Simulation summary

At the Boltzmann equation in r2SCAN+rVV10 level, 3R-MoS2 (R3m, no. 160) (temperature: 300) shows a mean lattice thermal conductivity in r2SCAN with dispersion forces at 300 K of 68.2 W/(m K), a lattice thermal conductivity in its worst direction at 300 K by the Boltzmann equation in r2SCAN of 3.23 W/(m K), a ratio of the best direction's lattice thermal conductivity to the worst's at 300 K by the Boltzmann equation in r2SCAN of 31.18, a mean width of the phonons, as a share of their frequency, at 300 K by the Boltzmann equation in r2SCAN of 0.20 % and a share of the lattice thermal conductivity that is tunnelling between modes at 300 K by the Boltzmann equation in r2SCAN of 0.04 %. Experiment gives MoS2 (P63/mmc) a thermal conductivity of 52 W/(m K) (298 K, few-layer). According to Boltzmann equation in r2SCAN+rVV10, tetragonal Zr2Co2SnTe (I-42d, no. 122) (temperature: 300) has a mean lattice thermal conductivity in r2SCAN with dispersion forces at 300 K of 19.4 W/(m K), a lattice thermal conductivity in its worst direction at 300 K by the Boltzmann equation in r2SCAN of 17.49 W/(m K), a ratio of the best direction's lattice thermal conductivity to the worst's at 300 K by the Boltzmann equation in r2SCAN of 1.17, a mean width of the phonons, as a share of their frequency, at 300 K by the Boltzmann equation in r2SCAN of 0.47 % and a share of the lattice thermal conductivity that is tunnelling between modes at 300 K by the Boltzmann equation in r2SCAN of 3.84 %. At the Boltzmann equation in r2SCAN+rVV10 level, monoclinic NaAcO2 (P21/c, no. 14) (temperature: 300) shows a mean lattice thermal conductivity in r2SCAN with dispersion forces at 300 K of 1.97 W/(m K), a lattice thermal conductivity in its worst direction at 300 K by the Boltzmann equation in r2SCAN of 1.61 W/(m K), a ratio of the best direction's lattice thermal conductivity to the worst's at 300 K by the Boltzmann equation in r2SCAN of 1.46, a mean width of the phonons, as a share of their frequency, at 300 K by the Boltzmann equation in r2SCAN of 3.90 % and a share of the lattice thermal conductivity that is tunnelling between modes at 300 K by the Boltzmann equation in r2SCAN of 19.00 %. According to Boltzmann equation in r2SCAN+rVV10, B4 MgSe (temperature: 300) has a mean lattice thermal conductivity in r2SCAN with dispersion forces at 300 K of 23.5 W/(m K), a lattice thermal conductivity in its worst direction at 300 K by the Boltzmann equation in r2SCAN of 22.12 W/(m K), a ratio of the best direction's lattice thermal conductivity to the worst's at 300 K by the Boltzmann equation in r2SCAN of 1.18, a mean width of the phonons, as a share of their frequency, at 300 K by the Boltzmann equation in r2SCAN of 0.71 % and a share of the lattice thermal conductivity that is tunnelling between modes at 300 K by the Boltzmann equation in r2SCAN of 0.17 %.